DFT results

[r2SCAN ΔSCF] cubic cadmium telluride, cadmium monovacancy neighboring an interstitial hydrogen atom, charge +1, atom: Cd with 3 Te at 2.75 to 2.77 Å, 5.1 Å from the defect (remark: such values missed their lab check, which had only other elements): change in cadmium 3d binding energy from its perfect-crystal value = 0.66 eV, initial-state Cd 3d binding-energy shift with respect to the pristine crystal = 0.60 eV, screening contribution to the Cd 3d binding-energy shift with respect to the pristine crystal = 0.06 eV
[r2SCAN ΔSCF] monoclinic HfO2 (P21/c), Cd on Hf's site, charge 0, atom: Cd with 6 O at 2.14 to 2.42 Å, part of the defect (remark: such values missed their lab check, which had only other elements): Cd 3d core-level binding energy shift relative to substitutional Cd on the Hf site in charge state -2 = 0.68 eV, initial-state component of the Cd 3d XPS chemical shift, referenced to cadmium substituting for hafnium in the -2 charge state = 0.75 eV, core-hole screening contribution to the Cd 3d binding-energy shift with respect to substitutional Cd_Hf with charge -2 = -0.07 eV